Calculated properties

| Crystal | System | Functional | Remark | Ru 3d5/2 core-electron binding energy (CEBE) from E_F on a scale anchored to one measured line [eV] | Ru 3d5/2 chemical shift referenced to the substrate's own Ru 3d5/2 line [eV] | Initial-state term of ΔE_B(Ru 3d5/2) relative to the substrate line [eV] | Final-state component of the Ru 3d5/2 CLS (referenced to the substrate line) [eV] |
|---|---|---|---|---|---|---|---|
| Ru(0001) (clean surface) | surface Ru atom (bonded to 9 Ru, and to Cl and W of the adsorbate; 0.1 Å above the adsorbate-free surface's top heavy atom; one of 2 alike) beside intact adsorbed WCl5, adsorbed at a surface density of 0.99 × 10¹⁴ per cm² | r2SCAN ΔSCF on r2SCAN+rVV10 geometries | its lab check passed, but had no case like this; at best metastable, as a reacted form is lower | 279.77 | -0.22 | -0.19 | -0.03 |